1. B3 (zinc blende) Al0.67Sc0.33N with 8.33% of the anion sites substituted by As, zero external stress, random alloy modelled by one Al32Sc16N44As4 SQS: HSE06 on r²SCAN+rVV10 geometries (remark: not checked against measurements) ΔEv relative to wurtzite (anion alignment) 0.25 eV, ΔCBM vs. wurtzite, anion alignment -0.29 eV
2. cubic (B1) AlN with 2.08% cation-site Si and 2.08% anion-site C substitution, zero external stress, random alloy modelled by one Al47SiCN47 SQS: HSE06 on r²SCAN+rVV10 geometries (remark: not checked against measurements) ΔEv relative to wurtzite (anion alignment) 0.55 eV, ΔCBM vs. wurtzite, anion alignment 0.69 eV
3. rs-GaN with 4.17 cation% Sr and 4.17 cation% Ge, zero external stress, random alloy modelled by one Ga44Sr2Ge2N48 SQS: HSE06 on r²SCAN+rVV10 geometries (remark: not checked against measurements) ΔEv relative to wurtzite (anion alignment) 0.03 eV, ΔCBM vs. wurtzite, anion alignment -1.34 eV
4. cubic zinc-blende AlN with 8.33% of the cations substituted by Fe, zero external stress, random alloy modelled by one Al44Fe4N48 SQS: HSE06 on r²SCAN+rVV10 geometries (remark: not checked against measurements) ΔEv relative to wurtzite (anion alignment) 0.12 eV, ΔCBM vs. wurtzite, anion alignment -0.50 eV
5. layered hexagonal (held flat) AlN with Y on 8.33% of the cation sites, with the dopants filling adjacent basal planes in turn, stress-free, Al44Y4N48 cell: HSE06 on r²SCAN+rVV10 geometries (remark: not checked against measurements) ΔEv relative to wurtzite (anion alignment) 0.78 eV, ΔCBM vs. wurtzite, anion alignment 0.05 eV
6. layered hexagonal (held flat) AlN with Ga on 4.17% of the cation sites and Lu on 4.17% of the cation sites, stress-free, one quasi-random Al44Ga2Lu2N48 cell: HSE06 on r²SCAN+rVV10 geometries (remark: not checked against measurements) ΔEv relative to wurtzite (anion alignment) 1.21 eV, ΔCBM vs. wurtzite, anion alignment 0.23 eV